Task: estimate the r2SCAN result for NiFeSe$_{4}$ (P2$_{1}$/c, #14).
Answer: C$_{11}$ 202 GPa, C$_{12}$ 27.7 GPa, C$_{13}$ 30.2 GPa, C$_{22}$ 210 GPa, C$_{23}$ 34.5 GPa and C$_{33}$ 219 GPa

Task: estimate the r²SCAN+rVV10 result for IrNb$_{9}$S$_{20}$ (P$\bar{1}$, #2).
Answer: C$_{11}$ 143 GPa, C$_{12}$ 13.9 GPa, C$_{13}$ 25.5 GPa, C$_{22}$ 74.9 GPa, C$_{23}$ 42.4 GPa and C$_{33}$ 66.7 GPa

Q: What does r2SCAN give for CrSn$_{2}$ (Fddd, #70)?
A: The C$_{44}$ is 36.3 GPa, the C$_{55}$ is 36.5 GPa and the C$_{66}$ is 37.9 GPa.

Q: What does r2SCAN give for V12IrGe3 (Pmmm)?
A: The C$_{44}$ is 78.9 GPa, the C$_{55}$ is 91.3 GPa and the C$_{66}$ is 81.0 GPa.

Task: estimate the r2SCAN result for diiron carbide (Fe$_{2}$C) (Pnnm, #58).
Answer: C$_{11}$ 349 GPa, C$_{12}$ 179 GPa, C$_{13}$ 177 GPa, C$_{22}$ 377 GPa, C$_{23}$ 153 GPa and C$_{33}$ 397 GPa

Task: estimate the r²SCAN+rVV10 result for GaIrSe$_{3}$ (P2$_{1}$/m, #11).
Answer: C$_{44}$ 7.9 GPa, C$_{55}$ 14.7 GPa, C$_{66}$ 36.3 GPa, C$_{15}$ -0.8 GPa, C$_{25}$ -1.6 GPa and C$_{35}$ 7.6 GPa

Q: What does r2SCAN give for BaCa3Pt (Pm-3m)?
A: The C$_{11}$ is 50.2 GPa, the C$_{12}$ is 17.2 GPa and the C$_{44}$ is 12.7 GPa.

Q: What does r2SCAN give for Sc6P2N (P21/c)?
A: The C$_{44}$ is 90.5 GPa, the C$_{55}$ is 60.0 GPa, the C$_{66}$ is 67.1 GPa, the C$_{15}$ is -9.3 GPa, the C$_{25}$ is 3.4 GPa and the C$_{35}$ is -12.2 GPa.

Q: What does r2SCAN give for lanthanum tetraphosphate (La$_{2}$P$_{4}$O$_{13}$) (C2/c, #15)?
A: The C$_{44}$ is 30.5 GPa, the C$_{55}$ is 33.6 GPa, the C$_{66}$ is 33.3 GPa, the C$_{15}$ is -2.7 GPa, the C$_{25}$ is -12.0 GPa and the C$_{35}$ is -27.1 GPa.

Task: estimate the r2SCAN result for BaCaMgAl (F$\bar{4}$3m, #216).
Answer: C$_{11}$ 36.0 GPa, C$_{12}$ 20.7 GPa and C$_{44}$ 26.5 GPa

Q: What does r2SCAN give for Zr$_{3}$NiSi$_{3}$ (C2/m, #12)?
A: The C$_{11}$ is 295 GPa, the C$_{12}$ is 110 GPa, the C$_{13}$ is 86.5 GPa, the C$_{22}$ is 249 GPa, the C$_{23}$ is 109 GPa and the C$_{33}$ is 277 GPa.

Task: estimate the r2SCAN result for V$_{2}$Te$_{2}$O$_{9}$ (P2$_{1}$/c, #14).
Answer: C$_{44}$ 51.4 GPa, C$_{55}$ 22.3 GPa, C$_{66}$ 32.5 GPa, C$_{15}$ 16.6 GPa, C$_{25}$ -3.7 GPa and C$_{35}$ -5.2 GPa

Q: What does r2SCAN give for YSc$_{2}$P$_{3}$ (Immm, #71)?
A: The C$_{11}$ is 183 GPa, the C$_{12}$ is 36.4 GPa, the C$_{13}$ is 72.4 GPa, the C$_{22}$ is 215 GPa, the C$_{23}$ is 36.8 GPa and the C$_{33}$ is 181 GPa.

Task: estimate the r2SCAN result for Cu$_{2}$Al (Cmcm, #63).
Answer: C$_{44}$ 29.9 GPa, C$_{55}$ 91.9 GPa and C$_{66}$ 86.4 GPa

Task: estimate the r2SCAN result for KAl(SeO$_{4}$)$_{2}$ (P$\bar{3}$, #147).
Answer: C$_{15}$ 1.5 GPa

Task: estimate the r2SCAN result for Ca$_{2}$Ru$_{3}$B$_{5}$ (C2, #5).
Answer: C$_{11}$ 221 GPa, C$_{12}$ 65.4 GPa, C$_{13}$ 92.4 GPa, C$_{22}$ 339 GPa, C$_{23}$ 109 GPa and C$_{33}$ 319 GPa